α-Al2O3(0001) surface, 8.7 Å film | SevenNet-l3i5 (machine-learned potential) | surface energy γ 1.5 J/m^2; vs expt.: Al2O3 (R-3c): mean surface energy = 1 J/m² (from equilibrium with liquid nickel, sessile drop)